We ran B2GP-PLYP-D3(BJ)//ωB97X-D3(BJ) on the gas-phase dissociative ionization e⁻ + SiH(OMe)3 → Si(OMe)3 + H⁺ + 2 e⁻ (remark: not checked against measurements) and found that its 0 K thermochemical threshold energy is 17.62 eV.
When the (H_i–N_O) defect complex in zircon-type hafnium(IV) silicate (charge +1, spin 1/2, about C1 symmetry, nucleus: O with 1 Si at 1.61 Å and 2 Hf at 2.18 to 2.26 Å, 2.54 Å from the atom with the most spin) is calculated with r2SCAN on HSE06 geometries (remark: this charge is never the stable one), the ¹⁷O quadrupolar coupling constant CQ is 3.23 MHz and the atomic spin population (Voronoi partitioning) is 0.045 electrons.
When the (C_i–P_Si) defect complex in 4H-carborundum (space group P63mc, No. 186) (4H polytype, charge +1, Cs symmetry, local vibrational mode: the highest of 4, mainly a stretch of C-C) is calculated with HSE06 at r2SCAN's lattice (remark: the ground state's spin is unsure), the harmonic vibrational frequency is 1501 1/cm.
When the band of the antisymmetric C-H stretch of CH3 bonded to C (2 modes per cell) at the reacting site after the step EtSH → SEt* + H* (EtSH dissociates at a bond to H) on bare (0001)-oriented Ru (cell covering 1.0 square nanometres) is calculated with r2SCAN+rVV10 (remark: not checked against measurements; the product may have lower forms), the integrated IR absorption intensity per cell, polarised along the surface normal is 7.6 km/mol.
When the reaction Ru(chd)(CO)3 → C9H7O3Ru* + H* (by C-H scission, on the surface's metal atoms; Ru(chd)(CO)3 = tricarbonyl(1,3-cyclohexadiene)ruthenium) at a full inhibitor layer of acetylacetone (enol) (bound by Hacac → C5H7O2* + ½ H2; 3.4 per nm²), less one molecule per cell, on clean TiN(100) surface (10 Pa gas pressure, 1.78 nm² cell) is calculated with transition-state theory on r2SCAN+rVV10 (remark: not checked against measurements; from a constrained structure, not a true saddle; with estimated vibrations), the log10 γ (γ = reaction probability per collision) at 250 °C is -19.3.
We ran rev-vdW-DF2//r2SCAN+rVV10 on H2O2 adsorbed on amorphous SiO2 functionalized with Si-CH3 groups at 4.1 per nm² (intact molecule, surface coverage 0.69 nm^-2) (remark: not checked against measurements; one small patch, and a learned potential made the glass; at best metastable, as a reacted form is lower in r2SCAN+rVV10) and found that its binding energy to the surface (negative if bound) is -0.47 eV.
When the recoil ejection of Ge from the surface of bare Ge(100) p(2x2) slab with tilted dimers (kick 25° from the outward normal at a random open azimuth to the Ge atom, which has 3 Ge-Ge bonds to the surface and is outermost, 1.28 nm² cell at 0 K, one trajectory after a recoil of 6.147 eV) is calculated with r2SCAN molecular dynamics, the local magnetic moment in the atomic spheres of the Ge at 14.36 fs is 0.00 μB, the local magnetic moment in the atomic spheres of the Ge at 32.57 fs is 0.00 μB, the local magnetic moment in the atomic spheres of the Ge at 52.31 fs is 0.46 μB, the local magnetic moment in the atomic spheres of the Ge at 81.89 fs is 0.63 μB, the local magnetic moment in the atomic spheres of the Ge at 118.94 fs is 0.69 μB and the local magnetic moment in the atomic spheres of the Ge at 172.85 fs is 0.74 μB.
We ran HSE06 + Boltzmann transport with a constant mean free path on Pd2Ga (space group Pnma, No. 62) (structure optimized with r2SCAN, axes chosen so that c > a > b) (remark: not checked against measurements) and found that its transverse orbital magnetoresistance Δρ/ρ at Bλ = 100 T nm (averaged over three axes) is 1.8 %, its transverse orbital magnetoresistance Δρ/ρ at Bλ = 1000 T nm (averaged over three axes) is 47 %, its orbital Δρ∥/ρ0 averaged over three axes at Bℓ = 100 T·nm is 0.96 % and its orbital Δρ∥/ρ0 averaged over three axes at Bℓ = 1000 T·nm is 19 %.
When the etch step *Ti + *OH + HF(g) + HF(g) → *Ti-F + HF(g) + H2O(g) (HF turning OH into H2O, with a second HF as the proton's relay) on hydroxylated anatase TiO2(001), with 4.7 terminal OH per nm² (1.28 nm² cell) is calculated with transition-state theory on r2SCAN+rVV10 (remark: not checked against measurements; the products lie above the transition state), the common logarithm of the elementary-step rate constant in s⁻¹ at 25 °C, referenced to the adsorbed state is 7.4, the common logarithm of the elementary-step rate constant in s⁻¹ at 250 °C, referenced to the adsorbed state is 9.2 and the common logarithm of the elementary-step rate constant in s⁻¹ at 600 °C, referenced to the adsorbed state is 10.1.
We ran r2SCAN+rVV10 on a free-standing (001) film of 7 cation layers cut from polar orthorhombic (Pca21) Hf0.5Zr0.5O2 (polar axis c, Hf and Zr in alternate planes, bare, faces named by its polarization as cut) (remark: not checked against measurements; the film left that phase as it relaxed, and what it became depends on the search) and found that its excess stress per surface in the direction of the 5.04 Å cell edge (positive values tensile) is -0.07 N/m, its surface excess stress per side of the slab, at right angles to the 5.04 Å cell axis (negative if compressive) is 6.01 N/m and its magnitude of the excess stress σxy per face (x along the 5.04 Å cell edge) is 0.38 N/m.
When Mn_In in bixbyite indium sesquioxide (charge +1, spin 3/2, on the In site with 6 O at a mean 2.18 Å, about S6 symmetry, nucleus: Mn with 6 O at 1.96 Å, part of the defect and with the most spin) is calculated with r2SCAN on HSE06 geometries (remark: transition-metal guests' couplings missed their lab check; the orbital term is left out, and may be large), the ⁵⁵Mn isotropic hyperfine coupling constant is -105 MHz and the ⁵⁵Mn anisotropic hyperfine coupling b (A∥ = a + 2b) is 5.93 MHz.
We ran PBE0-D3(BJ)//ωB97X-D3(BJ) on dissociative electron ionisation of an isolated WOF molecule into WF⁺, atomic oxygen and 2 outgoing electrons (remark: not checked against measurements) and found that its 0 K thermochemical threshold energy is 15.62 eV.